Crystal & Case & Method & Remark & Hill average of the bulk modulus, K$_{H}$ [GPa] & VRH shear modulus [GPa] \\
\hline
polar orthorhombic (Pca21) HfO2 with Sm on 12.5% of the cation sites and compensating vacancies on 3.12% of the O sites & stress-free, one quasi-random Hf28Sm4O62 cell & LDA & not checked against measurements & 217 & 92 \\